crystal  symmetry  method  result
Ti2ClF5  Amm2  r2SCAN+rVV10  current spin polarization along the optimal direction 0.0 %; maximal altermagnetic spin-splitting energy 0.00 eV; mean altermagnetic spin-splitting energy ⟨ΔE⟩ 0.000 eV; stabilization energy of the best altermagnetic state over the best non-altermagnetic state -4.3 meV per magnetic atom
CoFeVO5  C2/m, #12  r2SCAN+U  current spin polarization along the optimal direction 0.0 %; maximal altermagnetic spin-splitting energy 0.00 eV; mean altermagnetic spin-splitting energy ⟨ΔE⟩ 0.000 eV; stabilization energy of the best altermagnetic state over the best non-altermagnetic state 0.0 meV per magnetic atom
FeReO4  I41md, #109  r2SCAN+U  current spin polarization along the optimal direction 0.0 %; maximal altermagnetic spin-splitting energy 0.00 eV; mean altermagnetic spin-splitting energy ⟨ΔE⟩ 0.000 eV; stabilization energy of the best altermagnetic state over the best non-altermagnetic state -42.0 meV per magnetic atom
K2CoO3  Cmcm, #63  r2SCAN+U  current spin polarization along the optimal direction 0.0 %; maximal altermagnetic spin-splitting energy 0.00 eV; mean altermagnetic spin-splitting energy ⟨ΔE⟩ 0.000 eV
CuMg3O4  I4/mcm, #140  DFT-r2SCAN  current spin polarization along the optimal direction 0.0 %; maximal altermagnetic spin-splitting energy 0.00 eV; mean altermagnetic spin-splitting energy ⟨ΔE⟩ 0.000 eV; stabilization energy of the best altermagnetic state over the best non-altermagnetic state -27.9 meV per magnetic atom
LiFeF4  P-421m, #113  r2SCAN+U  current spin polarization along the optimal direction 0.0 %; maximal altermagnetic spin-splitting energy 0.00 eV; mean altermagnetic spin-splitting energy ⟨ΔE⟩ 0.000 eV; stabilization energy of the best altermagnetic state over the best non-altermagnetic state -0.3 meV per magnetic atom
calcite-type CrBO3  -  r2SCAN+U  current spin polarization along the optimal direction 0.0 %; maximal altermagnetic spin-splitting energy 0.00 eV; mean altermagnetic spin-splitting energy ⟨ΔE⟩ 0.000 eV; stabilization energy of the best altermagnetic state over the best non-altermagnetic state -2.9 meV per magnetic atom
RbCu2F6  I41/amd, #141  DFT-r2SCAN  current spin polarization along the optimal direction 97 %; maximal altermagnetic spin-splitting energy 0.55 eV; mean altermagnetic spin-splitting energy ⟨ΔE⟩ 0.178 eV; stabilization energy of the best altermagnetic state over the best non-altermagnetic state 11.5 meV per magnetic atom
MnF2  Fd-3m, #227  DFT-r2SCAN  current spin polarization along the optimal direction 0.0 %; maximal altermagnetic spin-splitting energy 0.00 eV; mean altermagnetic spin-splitting energy ⟨ΔE⟩ 0.000 eV
popovite (Cu5O2(AsO4)2)  -  DFT-r2SCAN  current spin polarization along the optimal direction 0.0 %; maximal altermagnetic spin-splitting energy 0.00 eV; mean altermagnetic spin-splitting energy ⟨ΔE⟩ 0.000 eV
Sr2Ru2O7  Fd-3m, #227  DFT-r2SCAN  current spin polarization along the optimal direction 0.0 %; maximal altermagnetic spin-splitting energy 0.00 eV; mean altermagnetic spin-splitting energy ⟨ΔE⟩ 0.000 eV; stabilization energy of the best altermagnetic state over the best non-altermagnetic state 0.0 meV per magnetic atom
K3CrO4  I-42m, #121  r2SCAN+U  current spin polarization along the optimal direction 0.0 %; maximal altermagnetic spin-splitting energy 0.00 eV; mean altermagnetic spin-splitting energy ⟨ΔE⟩ 0.000 eV
MnMoN2  Pbcm, #57  DFT-r2SCAN  current spin polarization along the optimal direction 0.0 %; maximal altermagnetic spin-splitting energy 0.00 eV; mean altermagnetic spin-splitting energy ⟨ΔE⟩ 0.000 eV; stabilization energy of the best altermagnetic state over the best non-altermagnetic state -216.0 meV per magnetic atom
Cs2KCuF6  Fm-3m  DFT-r2SCAN  current spin polarization along the optimal direction 0.0 %; maximal altermagnetic spin-splitting energy 0.00 eV; mean altermagnetic spin-splitting energy ⟨ΔE⟩ 0.000 eV
Co2InSe4  P-42m, #111  DFT-r2SCAN  current spin polarization along the optimal direction 0.0 %; maximal altermagnetic spin-splitting energy 0.00 eV; mean altermagnetic spin-splitting energy ⟨ΔE⟩ 0.000 eV; stabilization energy of the best altermagnetic state over the best non-altermagnetic state -5.1 meV per magnetic atom
FeGeVO5  C2/c, #15  r2SCAN+U  current spin polarization along the optimal direction 0.0 %; maximal altermagnetic spin-splitting energy 0.00 eV; mean altermagnetic spin-splitting energy ⟨ΔE⟩ 0.000 eV; stabilization energy of the best altermagnetic state over the best non-altermagnetic state -1.0 meV per magnetic atom